Calculations on Janus SnSSe (space group P3m1) (+1.5% biaxial strain in the (0001) plane) with PBE+D3(BJ) (remark: without LO-TO splitting) yield a highest zone-center phonon frequency of 296 cm-1. With GGA-PBE, we obtain for RbScF₄ (space group P4/mbm, No. 127) (lattice fixed to that of RbAlF₄) (remark: without LO-TO splitting) a highest zone-center phonon frequency of 668 cm-1. With PET-OMat-S (machine-learned potential), we obtain for SrNi₂GaSi (space group I4mm, No. 107) (remark: without LO-TO splitting) a highest zone-center phonon frequency of 351 cm-1. Calculations on TaWCN (space group R3m) with SevenNet-0 (machine-learned potential) (remark: without LO-TO splitting) yield a highest zone-center phonon frequency of 584 cm-1. With SevenNet-l3i5+D3(BJ) (machine-learned potential), we obtain for PbSiS₄ (space group P4̄m2, No. 115) (remark: without LO-TO splitting) a highest zone-center phonon frequency of 533 cm-1. Calculations on InGa₂AsBi₂ (space group Cm, No. 8) with PET-OMAD-S (machine-learned potential) (remark: without LO-TO splitting) yield a highest zone-center phonon frequency of 230 cm-1. With GGA-PBE, we obtain for a two-dimensional crystal of WMoSe₄ (remark: without LO-TO splitting) a highest zone-center phonon frequency of 331 cm-1. Calculations on MgZnAl₄O₈ (space group F4̄3m, No. 216) with rigid-ion Morse (force field) (remark: without LO-TO splitting) yield a highest zone-center phonon frequency of 951 cm-1.